First-principles data

DFT-PBEsol gives Ir (Fm-3m) (under uniaxial tension along [221], all other stress components relaxed) (remark: past the first instability in r2SCAN) a true tensile stress σ at ε = 12.5% of 33.3 GPa.

DFT-PBEsol gives Al2O3 (R-3c) (corundum phase, strained along the (0001) normal, zero transverse strain) (remark: past the first instability in r2SCAN) a true tensile stress σ at ε = 15% of 54.1 GPa, a true tensile stress σ at ε = 18% of 59.5 GPa, a true tensile stress σ at ε = 19.3% of 59.8 GPa, a true tensile stress σ at ε = 21% of 59.2 GPa and a true tensile stress σ at ε = 24% of 52.4 GPa.

DFT-PBEsol gives TiN (Fm-3m) ([111] tensile test at a constant confining pressure of 4 GPa, other stresses relaxed, stress and strain measured from the hydrostatically compressed state) a true tensile stress σ at ε = 1% of 4.53 GPa, a true tensile stress σ at ε = 2.5% of 11.2 GPa, a true tensile stress σ at ε = 5% of 21.9 GPa, a true tensile stress σ at ε = 7.5% of 32.3 GPa, a true tensile stress σ at ε = 10% of 42.3 GPa and a true tensile stress σ at ε = 12.5% of 51.8 GPa.

DFT-r2SCAN gives an ordered alloy with C substituting for 1 of 8 Ga atoms in GaAs (F-43m) (neutral Ga7CAs8 supercell, space group F-43m, uniaxial tension along [111], all other stress components relaxed) (remark: run without spin, though a magnetic state lies lower at the highest stress) a true tensile stress σ at ε = 10.6% of 7.78 GPa and a true tensile stress σ at ε = 11.2% of 7.90 GPa.

RPBE gives PtAl2 (Fm-3m) (C1 (fluorite) structure, fully relaxed tensile deformation in the [100] direction) (remark: past the first instability in r2SCAN) a true tensile stress σ at ε = 25% of 18.1 GPa, a true tensile stress σ at ε = 27.5% of 20.1 GPa, a true tensile stress σ at ε = 30% of 22.1 GPa, a true tensile stress σ at ε = 32.5% of 24.1 GPa, a true tensile stress σ at ε = 35% of 26.1 GPa and a true tensile stress σ at ε = 37.5% of 27.8 GPa.

DFT-r2SCAN gives C (Fd-3m) (uniaxial strain ⊥ (110), zero transverse strain) a true tensile stress σ at ε = 1.2% of 13.9 GPa, a true tensile stress σ at ε = 3% of 32.7 GPa, a true tensile stress σ at ε = 6% of 59.0 GPa, a true tensile stress σ at ε = 9% of 79.6 GPa, a true tensile stress σ at ε = 12% of 95.1 GPa and a true tensile stress σ at ε = 15% of 106.1 GPa.

RPBE gives TaN (P-6m2) (WC-type phase, hydrostatically compressed to 4 GPa, then stretched along [0001], other stresses kept at their preload values, stress and strain measured from the preloaded state) a true tensile stress σ at ε = 15% of 80.4 GPa.

DFT-PBEsol predicts that an ordered alloy with Be substituting for 1 of 8 Ga atoms in GaN (P63mc) (WZ structure, P3m1 Ga7BeN8 cell, charge state q = 0, tension ∥ [0001], other σij = 0) has a true tensile stress σ at ε = 1% of 3.10 GPa, a true tensile stress σ at ε = 2.5% of 7.81 GPa, a true tensile stress σ at ε = 5% of 15.5 GPa, a true tensile stress σ at ε = 7.5% of 22.6 GPa, a true tensile stress σ at ε = 8.8% of 25.2 GPa and a true tensile stress σ at ε = 10% of 27.3 GPa.

DFT-PBEsol gives SiO2 (P3121) (α-quartz phase, tensile loading in the [10-11] direction, remaining stresses relaxed to zero) (remark: the indices depend on the axes' setting, which may be turned 180° about c from the usual one) a true tensile stress σ at ε = 27.5% of 43.0 GPa, a true tensile stress σ at ε = 30% of 45.8 GPa, a true tensile stress σ at ε = 32.5% of 46.9 GPa, a true tensile stress σ at ε = 35% of 46.3 GPa and a true tensile stress σ at ε = 37.5% of 43.8 GPa.

DFT-PBEsol gives CoSi2 (Fm-3m) (fluorite-type structure, under a constant hydrostatic pressure of 4 GPa, in tension along [111], other stresses relaxed, stress and strain counted from the hydrostatic state) (remark: past the first instability in r2SCAN) a true tensile stress σ at ε = 25% of 35.1 GPa, a true tensile stress σ at ε = 27.5% of 36.7 GPa, a true tensile stress σ at ε = 30% of 37.1 GPa, a true tensile stress σ at ε = 32.5% of 36.6 GPa and a true tensile stress σ at ε = 35% of 35.2 GPa.

RPBE gives AlN (P63mc) (wurtzite structure, in tension along [10-10], other stresses relaxed) a true tensile stress σ at ε = 1% of 3.12 GPa, a true tensile stress σ at ε = 2.5% of 7.75 GPa, a true tensile stress σ at ε = 5% of 15.2 GPa, a true tensile stress σ at ε = 7.5% of 22.2 GPa, a true tensile stress σ at ε = 10% of 28.4 GPa and a true tensile stress σ at ε = 12.5% of 33.8 GPa.

RPBE predicts that Si (Fd-3m) (under uniaxial tension along [210], all other stress components relaxed) has a true tensile stress σ at ε = 1% of 1.42 GPa, a true tensile stress σ at ε = 2.5% of 3.50 GPa, a true tensile stress σ at ε = 5% of 6.80 GPa, a true tensile stress σ at ε = 7.5% of 9.89 GPa, a true tensile stress σ at ε = 10% of 12.6 GPa and a true tensile stress σ at ε = 12.5% of 15.0 GPa.

DFT-PBEsol predicts that Ru (P63/mmc) (uniaxial strain ⊥ (10-10), zero transverse strain) has a true tensile stress σ at ε = 1.2% of 7.11 GPa, a true tensile stress σ at ε = 3% of 16.5 GPa, a true tensile stress σ at ε = 6% of 29.4 GPa, a true tensile stress σ at ε = 9% of 38.8 GPa and a true tensile stress σ at ε = 12% of 45.4 GPa.

RPBE predicts that RuAl (Pm-3m) (under uniaxial tension along [110], all other stress components relaxed) (remark: past the first instability in r2SCAN) has a true tensile stress σ at ε = 17.5% of 29.9 GPa, a true tensile stress σ at ε = 20% of 31.5 GPa, a true tensile stress σ at ε = 22.5% of 32.5 GPa, a true tensile stress σ at ε = 25% of 32.9 GPa, a true tensile stress σ at ε = 27.5% of 32.9 GPa and a true tensile stress σ at ε = 30% of 32.4 GPa.

DFT-r2SCAN predicts that WSi2 (I4/mmm) (C11b, uniaxial tension along [001] superimposed on a constant 4 GPa hydrostatic pressure, remaining stresses relaxed, stress and strain zeroed at the hydrostatic state) has a true tensile stress σ at ε = 1% of 5.53 GPa, a true tensile stress σ at ε = 2.5% of 13.0 GPa, a true tensile stress σ at ε = 5% of 23.3 GPa and a true tensile stress σ at ε = 7.5% of 31.0 GPa.

DFT-PBEsol predicts that MoSi2 (I4/mmm) (C11b-type, uniaxial deformation normal to the (001) plane, zero transverse strain) has a true tensile stress σ at ε = 1.2% of 5.97 GPa, a true tensile stress σ at ε = 3% of 13.8 GPa, a true tensile stress σ at ε = 6% of 23.6 GPa and a true tensile stress σ at ε = 9% of 30.2 GPa.

RPBE gives Ge (Fd-3m) ([100] tensile test at a constant confining pressure of 4 GPa, other stresses relaxed, stress and strain measured from the hydrostatically compressed state) a true tensile stress σ at ε = 27.5% of 14.6 GPa.

DFT-r2SCAN predicts that W (Im-3m) (under uniaxial tension along [221], all other stress components relaxed) has a true tensile stress σ at ε = 1% of 4.02 GPa, a true tensile stress σ at ε = 2.5% of 9.36 GPa, a true tensile stress σ at ε = 5% of 16.9 GPa, a true tensile stress σ at ε = 7.5% of 23.1 GPa, a true tensile stress σ at ε = 10% of 27.3 GPa and a true tensile stress σ at ε = 12.5% of 31.4 GPa.

DFT-PBEsol gives BN (F-43m) (under uniaxial tension along [100], all other stress components relaxed) (remark: past the first instability in r2SCAN) a true tensile stress σ at ε = 42.5% of 187.8 GPa, a true tensile stress σ at ε = 45% of 188.1 GPa, a true tensile stress σ at ε = 47.5% of 187.0 GPa and a true tensile stress σ at ε = 50% of 183.9 GPa.

RPBE predicts that InP (F-43m) (in uniaxial strain normal to (100), lateral lattice held) has a true tensile stress σ at ε = 18% of 11.2 GPa, a true tensile stress σ at ε = 21% of 12.4 GPa, a true tensile stress σ at ε = 24% of 13.4 GPa, a true tensile stress σ at ε = 27% of 14.2 GPa, a true tensile stress σ at ε = 30% of 14.7 GPa and a true tensile stress σ at ε = 33% of 15.1 GPa.

DFT-PBEsol predicts that Rh (Fm-3m) (under a constant hydrostatic tension of 2 GPa, in tension along [111], other stresses relaxed, stress and strain counted from the hydrostatic state) (remark: past the first instability in r2SCAN) has a true tensile stress σ at ε = 10% of 33.4 GPa, a true tensile stress σ at ε = 12.5% of 37.0 GPa, a true tensile stress σ at ε = 15% of 39.3 GPa, a true tensile stress σ at ε = 17.5% of 40.7 GPa, a true tensile stress σ at ε = 20% of 41.3 GPa and a true tensile stress σ at ε = 22.5% of 41.1 GPa.

DFT-PBEsol predicts that SrTiO3 (Pm-3m) (cubic perovskite structure, in tension along [100], other stresses relaxed) (remark: in r2SCAN the structure is unstable, or nearly so, even before it's strained) has a true tensile stress σ at ε = 30% of 23.4 GPa.

DFT-PBEsol predicts that Cu (Fm-3m) (in tension along [100], other stresses relaxed) (remark: past the first instability in r2SCAN) has a true tensile stress σ at ε = 25% of 25.7 GPa, a true tensile stress σ at ε = 27.5% of 27.1 GPa, a true tensile stress σ at ε = 30% of 28.1 GPa, a true tensile stress σ at ε = 32.5% of 28.8 GPa, a true tensile stress σ at ε = 35% of 29.2 GPa and a true tensile stress σ at ε = 37.5% of 29.4 GPa.

DFT-PBEsol predicts that InSb (F-43m) (in tension along [110], other stresses relaxed) has a true tensile stress σ at ε = 15% of 5.74 GPa, a true tensile stress σ at ε = 17.5% of 5.91 GPa, a true tensile stress σ at ε = 18.1% of 5.90 GPa, a true tensile stress σ at ε = 18.8% of 5.89 GPa, a true tensile stress σ at ε = 19.4% of 5.79 GPa and a true tensile stress σ at ε = 20% of 5.57 GPa.